Computed values

Compound; Symmetry; Case; Theory; Result
orthorhombic AlIn3N3As; Pmm2, #25; -; PBEsol; lowest zone-center optical phonon frequency (negative if imaginary) 63.72 cm⁻¹
TiAs2S6; R3; +1.5% biaxial strain in the (0001) plane; rVV10; lowest zone-center optical phonon frequency (negative if imaginary) 85.56 cm⁻¹
trigonal Cd7MgSSe7; P3m1, #156; under biaxial strain of -1.5% in the (0001) plane; PBEsol; lowest zone-center optical phonon frequency (negative if imaginary) 16.58 cm⁻¹
CoPtCu; Imm2; -; MACE-MPA-0 (machine-learned potential); lowest zone-center optical phonon frequency (negative if imaginary) 115.5 cm⁻¹
Co2Al2Si; P-3m1; -; r2SCAN; lowest zone-center optical phonon frequency (negative if imaginary) 232.0 cm⁻¹
monoclinic SnZn2Mg2SiO8; C2/m, #12; -; SevenNet-l3i5 (machine-learned potential); lowest zone-center optical phonon frequency (negative if imaginary) 131.9 cm⁻¹
trigonal HgLiSBr; P3m1, #156; -; PBEsol; lowest zone-center optical phonon frequency (negative if imaginary) 36.91 cm⁻¹
orthorhombic TiAg2Na2Se4; C222, #21; -; r2SCAN; "lowest zone-center optical phonon frequency (negative if imaginary) -37.67 cm⁻¹; mean high-frequency relative permittivity 5.455; directionally averaged long-wavelength refractive index 2.336"